Computed values

| Formula | Symmetry | Functional | Remark | ΔE vs. Fmm2 order [meV per atom] |
|---|---|---|---|---|
| monoclinic CdLi2SiS2Se2 | Pm | DFT-HSE06 | doubtful: it includes the strain energy of another functional's geometry | 1.295 |
| monoclinic CdAg2SiSe2Te2 | Pm | vdW-DF-cx | doubtful: it includes the strain energy of another functional's geometry | -3.708 |
| Ag2SbGaTe4 | Aem2 | DFT-HSE06 | doubtful: it includes the strain energy of another functional's geometry | 37.01 |
| In2Ga2Te3S | Cmcm | DFT-HSE06 | doubtful: it includes the strain energy of another functional's geometry | 3.388 |
| orthorhombic Sn2In4Ag2Au3Cu | Pmm2 | DFT-HSE06 | doubtful: it includes the strain energy of another functional's geometry | 2.298 |
| Ag2CdSnSe2Te2 | C2 | DFT-PBEsol | - | -5.100 |
| monoclinic HgCu2SiSe2Te2 | C2 | PBEsol+D3 | doubtful: it includes the strain energy of another functional's geometry | 19.24 |
| orthorhombic HgLi2SiS2Se2 | Ama2 | PBEsol+D3 | doubtful: it includes the strain energy of another functional's geometry | 13.79 |